Q: What does LDA give for the F_i^{0} defect in lithium iodate (space group P3) (30-atom supercell) (remark: doubtful: the moment doesn't fit the electron count, so bands are partly filled on this k-mesh)?
A: The total spin moment m_s of the cell is 0.643 μB and the largest on-site spin moment is 0.066 μB.

Q: What does PET-OMat-S (machine-learned potential) give for CoIr2Si6 (cobalt iridium silicide) (space group Immm)?
A: The bulk modulus K is 162 GPa.